First-principles data

According to TASK on r²SCAN+rVV10 geometries, an MFM capacitor at V = 0 (film: Pca21 Hf0.5Zr0.5O2 (001), both electrodes: ZrB2 (0001) with B termination) (8 cation planes thick, ordered alloy, AlB2-type ZrB2 strained to fit the film, abrupt single-domain model, polarization counted from cubic fluorite) (remark: not checked against measurements) has a normal component of the electric field within the film (negative if directed against the polarisation) of 4.9 MV/cm.

According to TASK on r²SCAN+rVV10 geometries, tetragonal (P4mm) PbTiO3(001) sandwiched between SrO-terminated SrRuO3(001) electrodes under short-circuit conditions (17 cation planes thick, ending in TiO2, cubic perovskite SrRuO3 strained to fit the film, abrupt single-domain model, with Nb in place of all the outermost cations at its top interface, polarized away from the top interface, reached by spontaneous reversal from the opposite polarity) (remark: not checked against measurements; sensitive to the k-mesh; carriers spilled into the film in r2SCAN+rVV10, so barriers and fields reflect a pinned band edge, not the interface) has a normal component of the electric field within the film (negative if directed against the polarisation) of -2.0 MV/cm.

According to RPBE on r²SCAN+rVV10 geometries, a shorted capacitor of polar (Pca21) Hf0.5Zr0.5O2 (111) between Ru(0001) electrodes (6 cation planes thick, ordered alloy, hcp Ru strained to fit the film, abrupt single-domain model, polarization counted from cubic fluorite, with Hf in place of all the outermost cations at its top interface, polarized away from the top interface) (remark: not checked against measurements) has a normal component of the electric field within the film (negative if directed against the polarisation) of 1.8 MV/cm.

At the RPBE on r²SCAN+rVV10 geometries level, a (001)-oriented ferroelectric Hf0.5Zr0.5O2 film (Pca2_1) sandwiched between short-circuited HfN(001) electrodes (8 cation planes thick, ordered alloy, rock-salt HfN strained to fit the film, abrupt single-domain model, polarization counted from cubic fluorite) (remark: not checked against measurements; the film became distorted at an interface) shows a normal component of the electric field within the film (negative if directed against the polarisation) of -5.1 MV/cm.

According to TASK on r²SCAN+rVV10 geometries, a polar Pca2_1 HfO2(001) slab between the (110) faces of two tungsten electrodes shorted together (8 cation planes thick, bcc W strained to fit the film, abrupt single-domain model, polarization counted from cubic fluorite, with 1/2 O removed for each outermost cation at its top interface, polarized toward the top interface) (remark: not checked against measurements) has a normal component of the electric field within the film (negative if directed against the polarisation) of -1.7 MV/cm.

According to RPBE on r²SCAN+rVV10 geometries, an MFM capacitor at V = 0 (film: Pca21 ZrO2 (001), both electrodes: TiN (111) with N termination) (8 cation planes thick, rock-salt TiN strained to fit the film, abrupt single-domain model, polarization counted from cubic fluorite) (remark: not checked against measurements; an electrode reconstructed) has a normal component of the electric field within the film (negative if directed against the polarisation) of 8.9 MV/cm.

According to RPBE on r²SCAN+rVV10 geometries, a shorted KNbO3-based FeCAP (P4mm phase, (001) orientation) with Pt(001) electrodes (16 cation planes thick, ending in NbO2 below and KO above, fcc Pt strained to fit the film, abrupt single-domain model, polarized toward the top interface, reached by spontaneous reversal from the opposite polarity) (remark: not checked against measurements; a band edge is near the Fermi level in r2SCAN+rVV10, so carriers may spill into the film) has a normal component of the electric field within the film (negative if directed against the polarisation) of 0.1 MV/cm.

At the PBEsol on r²SCAN+rVV10 geometries level, a polar Pca2_1 Hf0.5Zr0.5O2(001) slab between the (110) faces of two tungsten electrodes shorted together (8 cation planes thick, ordered alloy, bcc W strained to fit the film, abrupt single-domain model, polarization counted from cubic fluorite, with 1/2 F added for each outermost cation at its top interface, polarized away from the top interface) (remark: not checked against measurements) shows a normal component of the electric field within the film (negative if directed against the polarisation) of 3.5 MV/cm.